Calculated properties

| compound | space group | functional | volume per atom [Å³ per atom] |
|---|---|---|---|
| TiTaFe3Si | P63mc | r2SCAN | 13 |